transition-state theory on rev-vdW-DF2//r2SCAN+rVV10 (no better than guessing on published processes) run on bare Mo(110) versus chlorinated monoclinic HfO2(-111), with 2.3 terminal Cl and 6.9 bridging Cl per nm², initial uptake of MoOCl4 with no inhibitor, precursor at 10 Pa (remark: this method missed its lab check on sticking probabilities; first steps on ideal surfaces, not a film's selectivity; the limits are for a further step that takes 1 s or no time; this approach missed its lab check on selectivity; uptake on Mo(110) may be too high) finished: lower limit of log10 of the uptake rate on Mo(110) over that on chlorinated HfO2 (250 °C) = 10.0, lower limit of log10 of the uptake rate on Mo(110) over that on chlorinated HfO2 (400 °C) = 8.9, lower limit of log10 of the uptake rate on Mo(110) over that on chlorinated HfO2 (550 °C) = 8.2, upper limit of log10 of the uptake rate on Mo(110) over that on chlorinated HfO2 (250 °C) = 18.5, upper limit of log10 of the uptake rate on Mo(110) over that on chlorinated HfO2 (400 °C) = 18.2, upper limit of log10 of the uptake rate on Mo(110) over that on chlorinated HfO2 (550 °C) = 18.0